{"formula": "Ti2CS2", "sg": "I4/mmm", "case": "at 6 GPa", "xc": "PBE+D3(BJ)", "average volume per atom [Å³ per atom]": 14.9}